We ran ωB97M-V//ωB97X-D3(BJ) on the gas-phase dissociation GaMeF2 → GaF2 + CH3 (remark: not checked against measurements) and found that its BDE at 0 K is 3.32 eV.

When the gas-phase bond fission of ZrHF yielding ZrH + F is calculated with r2SCAN-D4//ωB97X-D3(BJ) (remark: not checked against measurements; a ground state's spin is unsure), the BDE at 0 K is 6.69 eV.

We ran B2GP-PLYP-D3(BJ)//ωB97X-D3(BJ) on the gas-phase bond fission of ZrClBr yielding ZrBr + Cl (remark: not checked against measurements; a ground state's spin is unsure) and found that its BDE at 0 K is 5.42 eV.

We ran CCSD(T)//ωB97X-D3(BJ) on the gas-phase bond fission of HfHF2 yielding HfHF + F (remark: not checked against measurements) and found that its BDE at 0 K is 6.96 eV.

We ran ωB97M-V//ωB97X-D3(BJ) on the gas-phase dissociation TeH(OEt) → TeH + OEt (remark: not checked against measurements; a structure keeps a stray imaginary mode) and found that its BDE at 0 K is 1.92 eV.

When the gas-phase bond fission of HfCl2I yielding HfClI + Cl is calculated with B2GP-PLYP-D3(BJ)//ωB97X-D3(BJ) (remark: not checked against measurements), the BDE at 0 K is 5.22 eV.

When the gas-phase bond fission of SnFI2 yielding SnFI + I is calculated with r2SCAN-D4//ωB97X-D3(BJ) (remark: not checked against measurements), the BDE at 0 K is 1.01 eV.

When the gas-phase dissociation Mo(EtCp)2H2 → Mo(EtCp)H2 + EtCp is calculated with ωB97M-V//ωB97X-D3(BJ) (remark: not checked against measurements), the BDE at 0 K is 4.91 eV.

When MgO → Mg + O (gas phase) is calculated with r2SCAN-D4//ωB97X-D3(BJ) (remark: not checked against measurements), the BDE at 0 K is 2.61 eV.

We ran B2GP-PLYP-D3(BJ)//ωB97X-D3(BJ) on the gas-phase dissociation GaHMe → GaH + CH3 (remark: not checked against measurements) and found that its BDE at 0 K is 1.46 eV.

We ran B2GP-PLYP-D3(BJ)//ωB97X-D3(BJ) on the dissociation of gaseous Zn(O2CH) into Zn and O2CH (remark: not checked against measurements) and found that its BDE at 0 K is 2.31 eV.

When the gas-phase dissociation PH2(OtBu) → PH(OtBu) + H is calculated with ωB97M-V//ωB97X-D3(BJ) (remark: not checked against measurements), the BDE at 0 K is 3.25 eV.

We ran PBE0-D3(BJ)//ωB97X-D3(BJ) on the gas-phase dissociation SnMe3(OPh) → SnMe2(OPh) + CH3 (remark: not checked against measurements) and found that its BDE at 0 K is 2.84 eV.

We ran r2SCAN-D4//ωB97X-D3(BJ) on the gas-phase dissociation Hf(NH2)(NMe2)2 → Hf(NH2)(NMe2) + NMe2 (remark: not checked against measurements) and found that its BDE at 0 K is 4.04 eV.

We ran B2GP-PLYP-D3(BJ)//ωB97X-D3(BJ) on the gas-phase dissociation Sn(tBu)(NMe2)3 → Sn(tBu)(NMe2)2 + NMe2 (remark: not checked against measurements) and found that its BDE at 0 K is 2.49 eV.

We ran ωB97M-V//ωB97X-D3(BJ) on the gas-phase dissociation Pt(CO)2(NCMe) → Pt(CO)2 + MeCN (NCMe: acetonitrile) (remark: not checked against measurements) and found that its BDE at 0 K is 0.36 eV.